## ferroelectric orthorhombic zirconia, Cu incorporated on the Zr sublattice
DD-RSH-CAM results
remark: further charges may be stable
(-2/-3) level relative to the valence band maximum: 5.31 eV
(-2/-3) level's depth below the conduction band minimum: 1.14 eV